DFT results

Within DFT-PBEsol, the (0 1 0) Ge2SeTe surface (space group Cm) (film 10.1 angstroms in thickness) is found to have an electron affinity of 4.26 eV.
the (10-10) 2H-GeSi surface (H-terminated 10.2 Å slab) was studied in HSE06@PBE (remark: doubtful: the k-mesh, or the interpolation on it, may be too coarse), where its electron affinity equals 3.26 eV.
A sheet of Sb3GaSe4Te2 (space group Cm) (2 layers) was studied in DFT (LDA) (remark: doubtful), where its electron affinity equals 4.53 eV.
the (1 1 0) fluorite CdF2 surface (space group Fm-3m) (film 9.5 angstroms in thickness) was studied in r²SCAN+D3(BJ), where its electron affinity equals 4.00 eV. In the lab, CdF2 (fluorite, Fm-3m) shows an electron affinity of 4 eV (single crystal, photoemission yield).
the (10-10) 4H-CSi surface (space group P63mc) (H-terminated 5.3 Å slab) was studied in HSE06@PBE, where its electron affinity equals 1.52 eV.
Within DFT (LDA), a sheet of NbSe2Br2 (space group P-1) (1 layer) is found to have an electron affinity of 4.44 eV.
Within DFT-PBE, the (0 1 0) Ag2O3 surface (space group Fdd2) (film 9.7 angstroms in thickness) is found to have an electron affinity of 6.41 eV.
A two-dimensional (2D) nanosheet of Bi2GeTe4 (space group R-3m) (2 ML) was studied in DFT-HSE06, where its electron affinity equals 4.18 eV.
Within HSE06@PBE, the (0 1 0) BeSTeZn surface (space group Cm) (film 9.7 angstroms in thickness) is found to have an electron affinity of 3.31 eV.
Within vdW-DF-cx, the (010) surface of Ta2O5 (space group Cmmm) (19.5 Å film) is found to have an electron affinity of 4.62 eV. Experimentally, Ta2O5 (phase not stated) has an electron affinity of 3.3 eV.
Within LAK, a sheet of PbS is found to have an electron affinity of 2.76 eV.
the (11-20) HgTe2Zn surface (space group P3m1) (film 4.5 angstroms in thickness) was studied in DFT-PBE, where its electron affinity equals 3.46 eV.